Calculated properties

Task: estimate the r²SCAN+rVV10 result for wz-Al0.67Sc0.33N with a cation-site B concentration of 8.33% ((0001) layer biaxially strained by +3%, one Al28Sc16B4N48 quasirandom cell, no configurational averaging) (remark: this method missed its lab check).
Answer: in-plane optical dielectric constant (perpendicular to c) 5.18 and εzz^∞ (z ∥ c) 5.51